Simulation summary

With r²SCAN+rVV10, we obtain for Bi₂₂YGdAs₈Te₂₄ [P1, #1] a volume of 33.2 Å³ per atom.